Q: What does r2SCAN give for LiLaSe2 (R-3m)?
A: The volumetric mass density is 4.83 g/cm³, the energy above the convex hull of competing phases is 32 meV atom⁻¹ and the energy of cohesion is 4.61 eV per atom.

Task: estimate the r2SCAN result for TiMnGa$_{2}$ (P4/mmm, #123).
Answer: volumetric mass density 6.79 g/cm³, energy above the convex hull of competing phases 37 meV atom⁻¹, energy of cohesion 3.76 eV per atom and DOS at E$_{F}$ 0.61 per eV per atom

Q: What does r2SCAN+rVV10 give for a Hf$_{2}$CuAl$_{3}$(02$\bar{2}$1) slab (R$\bar{3}$m, #166)?
A: The E$_{surf}$ is 2.17 J m⁻².

Q: What does HSE06, on the structure from r2SCAN+U, of the electrons alone, at long wavelengths give for trirutile NiTa$_{2}$O$_{6}$?
A: The Δn is 0.100 and the refractive index (RI) is 2.194.

Task: estimate the r2SCAN result for CsSb$_{2}$S$_{4}$ (P$\bar{1}$, #2).
Answer: ε$_{elec}$ from r2SCAN 6.93

Q: What does r2SCAN give for a Cu$_{2}$GaAlS$_{4}$(102) slab (I$\bar{4}$, #82)?
A: The E$_{surf}$ is 0.67 J m⁻².

Task: estimate the an optimally tuned hybrid (PBE-based, with a spin-orbit correction) result for monazite-type SrSeO$_{4}$.
Answer: calculated lowest direct band gap minus fundamental band gap from the optimally tuned hybrid 0.02 eV

Task: estimate the r2SCAN+rVV10 result for BaCe(PO$_{4}$)$_{2}$ (C2/m, #12).
Answer: volumetric mass density 4.28 g/cm³, energy above the convex hull of competing phases 70 meV atom⁻¹ and energy of cohesion 6.10 eV per atom

Q: What does r2SCAN give for PbAl$_{2}$S$_{4}$ (I422, #97)?
A: The magnetic moment per atom is 0.00 μ_B/atom.

Task: estimate the Meep, on r2SCAN result for CaW$_{2}$B$_{6}$ (Immm, #71).
Answer: ER of the wire-grid polarizer (WGP) at 365 nm 23.4 dB and wire-grid polarizer transmittance at 365 nm 66 %

Task: estimate the r2SCAN result for TiW$_{2}$ (Fmmm, #69) (remark: the magnetic order is undecided).
Answer: site magnetic moment (max.) 0.24 μ_B, saturation magnetization 0.00 T, magnitude of the spin polarisation of the Fermi-level density of states 0.00 % and E(lowest non-FM order) − E(FM) -4 meV per magnetic atom

Q: What does r2SCAN+rVV10 give for Ba(ClO$_{4}$)$_{2}$ (Fddd, #70)?
A: The m*$_{DOS}$,e is 0.71 m0, the valence-band DOS effective mass is 11.26 m0, the minimum interband spacing to the next-higher band over near-edge electron states is 0.10 eV, the lightest principal electron mass is 0.73 m0, the maximum directional electron effective mass is 0.85 m0 and the energy separation between the CBM and the opposite-spin conduction band edge is 0.00 eV.

As measured, ZrGe (Pnma) has a band gap of 0 eV (metallic, no gap).
Task: estimate the r2SCAN result for ZrGe (Pm$\bar{3}$m, #221).
Answer: calculated bandgap energy 0.00 eV

Task: estimate the r2SCAN result for CaLaMgTaO6 (P21).
Answer: G-modulus 83 GPa and modulus of elasticity in tension 211 GPa

Q: What does phonons alone in r2SCAN, at 300 K give for CaLaSi$_{4}$ (I$\bar{4}$m2, #119)?
A: The electronic mean free path ℓ at room temperature calculated with r²SCAN is 7.7 nm.

Q: What does r2SCAN give for NaCd3O4 (Cmmm)?
A: The G-modulus is 43 GPa and the modulus of elasticity in tension is 115 GPa.

Q: What does HSE06 give for zuktamrurite (FeP$_{2}$)?
A: The calculated smallest direct band-gap energy E$_{g}$,dir is 2.05 eV.

Task: estimate the r2SCAN result for In$_{2}$Te$_{2}$S (Imm2, #44).
Answer: bulk modulus K 20 GPa

Task: estimate the r2SCAN result for YZr$_{3}$Al$_{8}$ (P3m1, #156).
Answer: formation energy per atom -0.58 eV per atom

Task: estimate the r2SCAN result for Pd2GaSe (P21/m) (no spin).
Answer: formation energy per atom -0.42 eV per atom

Q: What does r2SCAN, intrinsic part, bands filled at 300 K give for Ti$_{5}$Ru$_{3}$ (P4/mmm, #123)?
A: The collinear spin Hall conductivity from r2SCAN with spins parallel to the spin current is 71 ħ/e S/cm and the intrinsic spin Hall conductivity calculated with r²SCAN is 72 ħ/e S/cm.

Q: What does r2SCAN give for YNiGeSi (Cmcm, #63)?
A: The mean atomic volume is 16.8 Å³/atom.

Q: What does r2SCAN+rVV10 give for Th$_{2}$N$_{2}$S (P$\bar{3}$m1, #164)?
A: The bulk modulus K is 133 GPa.

Task: estimate the r2SCAN result for Mg$_{3}$NiO$_{4}$ (Pm$\bar{3}$m, #221) (remark: without scattering by spins).
Answer: r2SCAN phonon thermal conductivity in the a direction at room temperature from Boltzmann transport theory 39.43 W m-1 K-1, component of the lattice thermal conductivity tensor along b at room temperature (DFT-r2SCAN, BTE) 39.43 W m-1 K-1, c-axis lattice thermal conductivity at room temperature from the Boltzmann transport equation with r2SCAN 39.43 W m-1 K-1, lattice contribution to the thermal conductivity at room temperature (directional average, single isotope per element, r2SCAN + BTE) 41.73 W m-1 K-1 and largest eigenvalue of κ$_{lat}$ (r2SCAN, phonon BTE, T = 300 K) 39.43 W m-1 K-1